We ran ωB97X-D3(BJ) on an intermediate of the gas-phase ligand exchange NbF5 + Al(CH3)3 → Nb(CH3)F4 + Al(CH3)2F (singlet, with both the old and the new bonds) and found that its length of the Nb–F bond that is cleaved in the reaction is 2.09 angstrom, its Nb-F Mayer bond order (bond broken by the reaction) is 0.38, its length of the Al–C bond that is cleaved in the reaction is 2.17 angstrom, its Al-C Mayer bond order (bond broken by the reaction) is 0.42, its r(Nb–C) for the bond made in the reaction is 2.32 angstrom and its Mayer bond index of the Nb-C bond that the reaction creates is 0.78.